{"formula": "amorphous gallium zinc oxide with an atomic Ga:Zn ratio of 1:1", "case": "O atom (bonded to 2 Ga and 1 Zn; 2.75 Å from the defect) at an O vacancy with one H 2.2 Å away (charge -1; as H on metal; the missing O was bonded to 1 Ga and 3 Zn; the metals nearest to the vacant site are Zn at 1.5 Å, Zn at 1.9 Å, Zn at 2.1 Å, Ga at 2.3 Å and Ga at 3.4 Å)", "xc": "LAK on r2SCAN geometries", "remark": "such values missed their lab check; a learned potential made the glass; the structure isn't a minimum in HSE06; metals trap two of the electrons", "electric quadrupole coupling constant C_Q of the O-17 nucleus [MHz]": 4.77}
{"formula": "amorphous indium gallium zinc oxide with an atomic ratio of In:Ga:Zn = 10:1:1", "case": "O atom (bonded to 2 In and 1 Ga at 1.82 to 2.13 Å), non-defective cell, melt-quench realization 5", "xc": "LAK on r2SCAN geometries", "remark": "such values missed their lab check; a learned potential made the glass", "electric quadrupole coupling constant C_Q of the O-17 nucleus [MHz]": 5.41}
{"formula": "amorphous In-Ga oxide (In:Ga = 1:5)", "case": "O atom (bonded to 3 Ga at 1.87 to 1.91 Å), defect-free, quenched sample 3", "xc": "r2SCAN with semicore states", "remark": "such values missed their lab check; a learned potential made the glass", "electric quadrupole coupling constant C_Q of the O-17 nucleus [MHz]": 5.99}
{"formula": "amorphous indium gallium zinc oxide with an atomic ratio of In:Ga:Zn = 1:3:2", "case": "O atom (bonded to 2 In and 1 Zn; 3.26 Å from the defect) at an O vacancy (charge 0; the missing O was bonded to 1 In and 2 Zn; nearest metals Zn at 1.8 Å, In at 1.8 Å, Zn at 1.8 Å, In at 3.4 Å and In at 3.4 Å)", "xc": "r2SCAN", "remark": "such values missed their lab check; a learned potential made the glass", "electric quadrupole coupling constant C_Q of the O-17 nucleus [MHz]": 5.46, "electric-field-gradient (EFG) asymmetry η": 0.49}
{"formula": "amorphous indium gallium zinc oxide with an atomic ratio of In:Ga:Zn = 1:4:1", "case": "O atom (bonded to 3 Ga; 2.81 Å from the defect) at an O vacancy with one H 2.6 Å away (charge -1; as H on metal; the missing O was bonded to 1 In and 2 Ga; the metals nearest to the vacant site are Ga at 1.4 Å, In at 1.9 Å, Ga at 2.1 Å, Zn at 3.1 Å and Ga at 3.4 Å)", "xc": "LAK on r2SCAN geometries", "remark": "such values missed their lab check; a learned potential made the glass; metals trap two of the electrons, and in HSE06 such forms are almost never as stable as charge +1", "electric quadrupole coupling constant C_Q of the O-17 nucleus [MHz]": 3.94}
{"formula": "amorphous gallium zinc oxide with an atomic Ga:Zn ratio of 1:5", "case": "O atom (bonded to 3 Ga; 2.67 Å from the defect) at interstitial H (charge -1; as H on metal; nearest metals Zn at 1.6 Å, Ga at 1.7 Å, Ga at 3.1 Å, Zn at 3.2 Å and Zn at 3.4 Å)", "xc": "LAK on r2SCAN geometries", "remark": "such values missed their lab check; a learned potential made the glass; usually not the lowest form at this charge", "electric quadrupole coupling constant C_Q of the O-17 nucleus [MHz]": 4.77}
{"formula": "amorphous indium gallium zinc oxide with an atomic ratio of In:Ga:Zn = 3:1:1", "case": "O atom (bonded to 1 In and 2 Ga at 1.85 to 2.04 Å), non-defective cell, melt-quench realization 6", "xc": "LAK on r2SCAN geometries", "remark": "such values missed their lab check; a learned potential made the glass", "electric quadrupole coupling constant C_Q of the O-17 nucleus [MHz]": 4.70}
{"formula": "amorphous indium zinc oxide with an atomic In:Zn ratio of 1:1", "case": "O atom (neighbours Zn at 1.87 Å (which has 3 O), Zn at 1.94 Å (4 O), Zn at 2.03 Å (4 O), Zn at 2.14 Å (4 O); 2.28 Å from the defect) at an O vacancy (charge +2; the missing O was bonded to 1 In and 2 Zn; nearest metals Zn at 2.1 Å, Zn at 2.1 Å, In at 2.5 Å, In at 3.4 Å and Zn at 3.5 Å)", "xc": "LAK on r2SCAN geometries", "remark": "such values missed their lab check; a learned potential made the glass", "electric quadrupole coupling constant C_Q of the O-17 nucleus [MHz]": 4.05, "electric-field-gradient (EFG) asymmetry η": 0.73}
{"formula": "amorphous indium gallium zinc oxide with an atomic ratio of In:Ga:Zn = 5:1:6", "case": "O atom (bonded to 1 Ga and 2 Zn at 1.82 to 1.94 Å), non-defective cell, melt-quench realization 6", "xc": "LAK on r2SCAN geometries", "remark": "such values missed their lab check; a learned potential made the glass", "electric quadrupole coupling constant C_Q of the O-17 nucleus [MHz]": 2.81}
{"formula": "amorphous indium gallium zinc oxide with an atomic ratio of In:Ga:Zn = 1:1:2", "case": "O atom (bonded to 2 Ga and 1 Zn; 3.16 Å from the defect) at an O vacancy (charge 0; the missing O was bonded to 2 Ga and 1 Zn; nearest metals Zn at 1.5 Å, Ga at 1.8 Å, Ga at 2.1 Å, Zn at 3.1 Å and Zn at 3.3 Å)", "xc": "HSE06 on r2SCAN geometries", "remark": "such values missed their lab check; a learned potential made the glass; includes a lasting rearrangement of the glass", "electric quadrupole coupling constant C_Q of the O-17 nucleus [MHz]": 4.92}
{"formula": "amorphous indium gallium zinc oxide with an atomic ratio of In:Ga:Zn = 1:3:6", "case": "O atom (bonded to 2 Ga and 1 Zn at 1.81 to 1.98 Å), non-defective cell, melt-quench realization 8", "xc": "LAK on r2SCAN geometries", "remark": "such values missed their lab check; a learned potential made the glass", "electric quadrupole coupling constant C_Q of the O-17 nucleus [MHz]": 4.54}
{"formula": "amorphous indium gallium oxide with an atomic In:Ga ratio of 2:1", "case": "O atom (bonded to 2 In and 1 Ga; to 2 In and 2 Ga without the defect; 3.19 Å from the defect) at an O vacancy holding two H (charge +2; as one H on metal and a hydroxyl; the missing O was bonded to 2 In and 1 Ga; nearest metals Ga at 1.9 Å, In at 2.2 Å, In at 2.2 Å, In at 3.4 Å and In at 3.7 Å)", "xc": "HSE06 on r2SCAN geometries", "remark": "such values missed their lab check; a learned potential made the glass", "electric quadrupole coupling constant C_Q of the O-17 nucleus [MHz]": 3.85}